We ran r2SCAN+DMFT at 600 K with a fixed double counting, paramagnetic on AlBe8Mn16Si23 in P4mm, no. 99 (double counting: fixed, bands: r2scan, kelvin: 600) and found that its paramagnet's gap by DMFT is 0.0 eV, its mass enhancement by DMFT is 1.26, its electronic heat capacity coefficient γ by DMFT, per formula unit is 45.8 mJ/(mol K²), its paramagnet's largest lasting local moment along one axis by DMFT is 0.17 μB and its largest instantaneous local moment along one axis by DMFT is 1.68 μB.
When Ti5VCrBi in R3m is calculated with PBEsol+DMFT at 600 K with a fixed double counting, paramagnetic, the paramagnet's gap by DMFT is 0.0 eV, the mass enhancement by DMFT is 1.49, the electronic heat capacity coefficient γ by DMFT, per formula unit is 49.3 mJ/(mol K²), the instantaneous local moment by DMFT is 2.2 μB and the lasting local moment by DMFT is 0.78 μB.
We ran r2SCAN+DMFT at 600 K with a fixed double counting, paramagnetic on Fe4ScSi2 in Pnnm, no. 58 (double counting: fixed, bands: r2scan, kelvin: 600) and found that its paramagnet's gap by DMFT is 0.0 eV.
We ran r2SCAN+DMFT at 600 K with a fixed double counting, paramagnetic on Fe2PdRu in Fm-3m, no. 225 (double counting: fixed, bands: r2scan, kelvin: 600) and found that its paramagnet's gap by DMFT is 0.0 eV, its paramagnet's largest lasting local moment along one axis by DMFT is 2.57 μB and its largest instantaneous local moment along one axis by DMFT is 2.81 μB.
When Gd2Nb2O7 in Fd-3m (double counting: following, bands: r2scan, kelvin: 600) is calculated with r2SCAN+DMFT at 600 K, paramagnetic, the paramagnet's gap by DMFT is 0.0 eV, the paramagnet's largest lasting local moment along one axis by DMFT is 0.40 μB and the largest instantaneous local moment along one axis by DMFT is 1.43 μB.
We ran PBEsol+DMFT at 600 K, paramagnetic on Cr3S4 in I4_1/amd, no. 141 (double counting: following, bands: pbesol, kelvin: 600) and found that its paramagnet's gap by DMFT is 0.4 eV, its paramagnet's largest lasting local moment along one axis by DMFT is 3.91 μB and its largest instantaneous local moment along one axis by DMFT is 4.02 μB.
When CoNi7 in Fm-3m, no. 225 (double counting: fixed, bands: r2scan, kelvin: 600) is calculated with r2SCAN+DMFT at 600 K with a fixed double counting, paramagnetic, the paramagnet's gap by DMFT is 0.0 eV, the paramagnet's largest lasting local moment along one axis by DMFT is 1.01 μB and the largest instantaneous local moment along one axis by DMFT is 1.66 μB.
We ran r2SCAN+DMFT at 600 K with a fixed double counting, paramagnetic on Fe5P3Sr in Cmcm, no. 63 (double counting: fixed, bands: r2scan, kelvin: 600) and found that its paramagnet's gap by DMFT is 0.0 eV, its paramagnet's largest lasting local moment along one axis by DMFT is 1.35 μB and its largest instantaneous local moment along one axis by DMFT is 2.09 μB.
We ran r2SCAN+DMFT at 600 K with a fixed double counting, paramagnetic on TiMnAs in P-62m (double counting: fixed, bands: r2scan, kelvin: 600) and found that its paramagnet's gap by DMFT is 0.0 eV, its lasting local moment by DMFT is 1.10 μB and its instantaneous local moment by DMFT is 2.24 μB.
We ran r2SCAN+DMFT at 600 K with a fixed double counting, paramagnetic on KTiTe2 in R-3m (double counting: fixed, bands: r2scan, kelvin: 600) and found that its paramagnet's gap by DMFT is 0.0 eV, its paramagnet's largest lasting local moment along one axis by DMFT is 0.87 μB and its largest instantaneous local moment along one axis by DMFT is 1.60 μB.
We ran r2SCAN+DMFT at 600 K with a fixed double counting, paramagnetic on Nb2Mn in Cmmm (double counting: fixed, bands: r2scan, kelvin: 600) and found that its paramagnet's gap by DMFT is 0.0 eV, its paramagnet's largest lasting local moment along one axis by DMFT is 1.05 μB and its largest instantaneous local moment along one axis by DMFT is 2.36 μB.
We ran PBEsol+DMFT at 600 K with a fixed double counting, paramagnetic on CGaNb3 in Cmcm, no. 63 and found that its paramagnet's gap by DMFT is 0.0 eV, its mass enhancement by DMFT is 1.10, its electronic heat capacity coefficient γ by DMFT, per formula unit is 6.4 mJ/(mol K²), its largest instantaneous local moment along one axis by DMFT is 1.71 μB and its paramagnet's largest lasting local moment along one axis by DMFT is 0.10 μB.
We ran PBEsol+DMFT at 600 K, paramagnetic on NbO3V2 in P4/mmm, no. 123 (double counting: following, bands: pbesol, kelvin: 600) and found that its paramagnet's gap by DMFT is 0.0 eV, its mass enhancement by DMFT is 2.43, its electronic heat capacity coefficient γ by DMFT, per formula unit is 24.7 mJ/(mol K²), its lasting local moment by DMFT is 1.01 μB and its instantaneous local moment by DMFT is 1.99 μB.
We ran r2SCAN+DMFT at 600 K with a fixed double counting, paramagnetic on Cr5FeH10Mn4 in P4/m, no. 83 (double counting: fixed, bands: r2scan, kelvin: 600) and found that its paramagnet's gap by DMFT is 0.0 eV, its paramagnet's largest lasting local moment along one axis by DMFT is 0.83 μB and its largest instantaneous local moment along one axis by DMFT is 2.20 μB.
We ran r2SCAN+DMFT at 600 K with a fixed double counting, paramagnetic on Fe4HfNb in F-43m, no. 216 (double counting: fixed, bands: r2scan, kelvin: 600) and found that its paramagnet's gap by DMFT is 0.0 eV, its paramagnet's largest lasting local moment along one axis by DMFT is 0.71 μB and its largest instantaneous local moment along one axis by DMFT is 1.94 μB.
When quaternary Heusler AlCoFeTa (double counting: fixed, bands: r2scan, kelvin: 600) is calculated with r2SCAN+DMFT at 600 K with a fixed double counting, paramagnetic, the paramagnet's gap by DMFT is 0.0 eV, the paramagnet's largest lasting local moment along one axis by DMFT is 0.43 μB and the largest instantaneous local moment along one axis by DMFT is 1.65 μB.
When N12Ti7V6 in R-3, no. 148 (double counting: following, bands: pbesol, kelvin: 600) is calculated with PBEsol+DMFT at 600 K, paramagnetic, the paramagnet's gap by DMFT is 0.0 eV, the mass enhancement by DMFT is 1.50, the electronic heat capacity coefficient γ by DMFT, per formula unit is 27.5 mJ/(mol K²), the paramagnet's largest lasting local moment along one axis by DMFT is 0.37 μB and the largest instantaneous local moment along one axis by DMFT is 1.85 μB.
When B2GeMn5 in I4/mcm, no. 140 (double counting: fixed, bands: pbesol, kelvin: 600) is calculated with PBEsol+DMFT at 600 K with a fixed double counting, paramagnetic, the paramagnet's gap by DMFT is 0.0 eV, the paramagnet's largest lasting local moment along one axis by DMFT is 1.62 μB and the largest instantaneous local moment along one axis by DMFT is 2.49 μB.